First-principles data

Compound	Functional	Remark	E<sub>f</sub>(Si_Mo) with respect to solid Si and Mo [eV]	Segregation energy relative to the equivalent site 5.2 Å below the surface (negative if this site is favored) [eV]
Si in place of one Mo atom 2.5 Å below the Mo(111) surface	r²SCAN+rVV10 on rescaled rev-vdW-DF2 geometries	the same calculation in rev-vdW-DF2 missed its lab check on pure metals; run without spin, though it may be magnetic	-0.07	0.03